Computed values

the Hf(0001)–ZrO2(210) (polar orthorhombic hafnia type) interface was studied in r2SCAN+rVV10 with HSE06 band edges, where its n-type barrier height equals 1.06 eV.

AuAl2 on a ZnTe(001) substrate was studied in r2SCAN with HSE06 band edges (remark: this method failed a lab check: a barrier's change between two contacts on one III–V crystal; this method failed a lab check: a barrier's change between two nitrides or other such compounds on Si or Ge), where its n-type barrier height equals 1.17 eV and its p-type barrier height equals 0.79 eV.